Computed values

r²SCAN run on Ti9In3O2 (space group P-3m1), Nb substituting for Ti (13-fold site), 1 in 18 finished: lattice parameter a = 5.816 Å, cell parameter along the c axis = 7.254 Å, avg. dopant–NN distance = 2.210 Å, per-atom volume change ΔV/V0 = 0.267 %
GGA-PBEsol run on Sr-Ca-Mg compound SrCa5Mg4 (space group P4/mmm), (110) surface, 5.6 Å film finished: surface energy = 0.6 J/m^2